Calculated properties

We ran ωB97X-D3(BJ) on the bimolecular gas-phase exchange ScBr₃ + SiCl₄ → ScBr₂Cl + SiBrCl₃ and found that its length of the reacting Sc–Br bond in the first reactant is 2.41 Å, its Mayer bond order (MBO) of the reactive Sc–Br bond in the first reactant is 1.12, its first reactant's Hirshfeld charge on scandium is 0.59 e, its r(Si-Cl) for the reacting bond of reactant 2 is 2.02 Å, its Mayer bond order of the reacting Si-Cl bond in the second reactant is 1.25 and its q_Hirshfeld(Si) in reactant 2 is 0.34 e.